Simulation summary

HSE06 run on PdSSe (P2₁2₁2₁, orthorhombic), (100) slab, 8.4 Å thick film (remark: doubtful: the step to a band edge, which was taken from another method's bands, may not hold here) finished: electron affinity = 5.25 eV
PBEsol run on GaAl3N4 (P3m1), (11-20) surface, 7.8 Å film finished: electron affinity = 3.31 eV
PBE+D3 run on In4Ga2Se3S3, sheet finished: ionization potential (IP) = 5.88 eV
r2SCAN+D3(BJ) run on W2S3Se (Pm), sheet, 1 layer finished: cleavage energy = 0.45 J m⁻²
LDA (VWN) run on Ga₄Ni₃ (C2/m, monoclinic) finished: DOS near E_F (about ±0.2 eV) = 0.471 states/eV per atom
PBE run on ordered Ta₀.₅Nb₀.₅Te₄ (P422, tetragonal) finished: mean atomic volume = 31.2 A^3/atom
PBE run on CoFe (Cmmm, orthorhombic), (010) slab, 8.1 Å thick film finished: spin polarization ratio near the Fermi energy = -68.93 %, maximum local spin moment = 2.867 μ_B
PBE+D3(BJ) run on NbSe₂Te₂W (P3m1, trigonal), substitutional I impurity at the Te site (I_Te) (next to 3 Nb), 1 of 8 replaced finished: ΔE_sub = -0.73 eV
HSEsol run on Cd₂Hg₃Se₂Te₃ (Cm, monoclinic), (010) slab, 4.6 Å thick film finished: ionization potential (IP) = 5.83 eV
r2SCAN+rVV10 run on orthorhombic germanium(II) sulfide, free-standing 2D crystal, 2-layer-thick film finished: m_e* = 1.26 mₑ
PBEsol run on HfC (hafnium(IV) carbide), thin (001)-oriented layer, thickness ≈ 12 Å, V substituted for the outermost Hf finished: mean nearest-neighbour distance = 2.108 Å, geometric thickness (center to center of the outermost atoms) = 8.935 Å, distance from a substituted site to the nearest host atom in the film = 1.917 Å
RPBE run on ordered Cd₀.₇₅Zn₀.₂₅Te (P-43m, cubic) (remark: doubtful: it includes the strain energy of another functional's geometry) finished: E_f = -0.50 eV atom⁻¹
PBEsol run on AgBiO2 (C2/m), (010) surface, 5.3 Å film finished: surface energy σ = 0.50 J m⁻²
PBEsol run on fcc Ca (Fm-3m), (110) surface, 5.8 Å film finished: surface energy σ = 0.59 J m⁻²
PBEsol0 run on AlAsInSb (P3m1, trigonal), (11-20) slab, 15.3 Å thick film finished: ionization potential (IP) = 5.61 eV
r2SCAN run on LiZnSb (lithium zinc antimonide) (P6₃mc, hexagonal) finished: calculated smallest valence-to-conduction band gap at the same k-point = 0.901 eV
LDA run on GeO₃Ti (R-3, rhombohedral) (remark: doubtful: it includes the strain energy of another functional's geometry) finished: E_f = -2.55 eV atom⁻¹
HSE06@PBE run on orthorhombic silicon(IV) sulfide (Ibam, orthorhombic), substitutional As impurity at the S site (As_S), 1 of 24 replaced (remark: doubtful) finished: calculated max. energy gap near E_F = 1.618 eV
PBE run on chalcopyrite-type LiN₂P finished: calculated smallest valence-to-conduction band gap at the same k-point = 4.661 eV
AM05 run on CoAuCuIn (F-43m) finished: calculated electronic band gap = 0.00 eV
MEAM (force field) run on dhcp palladium, (0001) slab, 6.8 Å thick film finished: surface energy σ = 1.40 J m⁻²; vs lab value: Pd (fcc, Fm-3m): mean surface energy 2.1 J/m²
PET-OMat-S (machine-learned potential) run on Cd₄ClIP₆ (C2, monoclinic) finished: E_f = -0.33 eV atom⁻¹
PBE run on HfN₃TiZr (P3m1, trigonal), neutral Ti antisite on the Hf site (Ti_Hf), supercell of 24 atoms finished: DOS near E_F (about ±0.4 eV) = 0.378 states/eV per atom
PBEsol run on ordered Mg₀.₅Zn₀.₅O (R-3m, rhombohedral), (11-20) slab, 6.0 Å thick film finished: ionization potential (IP) = 4.91 eV
PBEsol run on AsIn₃Sb₂ (I-4m2, tetragonal), neutral missing As atom (v_As), supercell of 30 atoms (remark: doubtful) finished: net spin magnetic moment per cell = 0.347 μ_B, maximum local spin moment = 0.018 μ_B
PBE run on CN₂TaW₂ (Amm2, orthorhombic), (010) slab, 8.8 Å thick film finished: work function = 4.62 eV
r2SCAN run on monoclinic gallium sesquioxide, substitutional F impurity at the O site (F_O) (site 3 of 3), 1 of 18 replaced finished: unit-cell parameter a = 12.32 Å, lattice parameter b = 3.066 Å, unit cell dimension c = 5.869 Å, mean dopant–neighbour distance over the 3 closest atoms = 2.092 Å, volumetric strain based on volume per atom = 2.468 %
PBE run on delta-niobium(III) nitride finished: DOS near E_F (about ±0.4 eV) = 0.467 states/eV per atom
PBEsol run on Na₄SnO₄ (sodium orthostannate) (P-1, triclinic), neutral missing O atom (v_O) (site 3 of 4), 36 atoms per supercell, pure elements as reference finished: defect formation energy = 3.17 eV
PBE+U run on InO₈V₂Y (I-4, tetragonal) finished: m_h* (harmonic average over directions) = 2.481 mₑ
HSE06@PBE run on ZB gallium monoarsenide, (110) slab, 4.0 Å thick film finished: electron affinity = 3.42 eV; vs lab value: electron affinity 4.07 eV (single crystal, (110) face, photoelectric threshold minus gap)
PET-OMAD-S+D3(BJ) (machine-learned potential) run on W2Mo2S7Se (Pm), sheet, 1 layer finished: E_f = -0.85 eV atom⁻¹